Simulation summary

| Compound | Symmetry | System | Method | Remark | net atomic charge of Fe from Bader analysis, defect charge state -1 [e] |
|---|---|---|---|---|---|
| Al7BN8 | Cm | interstitial Fe, an ordered alloy | r²SCAN | this charge state isn't settled | 0.40 |